Calculated properties

Within SevenNet-0 (machine-learned potential), cubic Ba$_{2}$TiTaO$_{6}$ (space group Fm$\bar{3}$m) is found to have a longitudinal sound velocity v$_{l}$ (polycrystalline) of 5.986 km/s, an isotropic aggregate V$_{S}$ of 3.313 km/s and a Θ$_{D}$ (elastic) of 459.0 K. Within PET-OMAD-S (machine-learned potential), cubic CuAg (space group Fd$\bar{3}$m) is found to have a longitudinal sound velocity v$_{l}$ (polycrystalline) of 4.311 km/s, an isotropic aggregate V$_{S}$ of 2.011 km/s and a Θ$_{D}$ (elastic) of 278.4 K.